DFT results

amorphous InGaZnO4 of low density (5.24 g/cm³), In atom (bonded to 5 O at 2.03 to 2.42 Å), defect-free, quenched sample 2 | r2SCAN with semicore states (remark: such values missed their lab check, which had only other elements; a learned potential made the glass) | quadrupole coupling constant C_Q of ¹¹⁵In: -348 MHz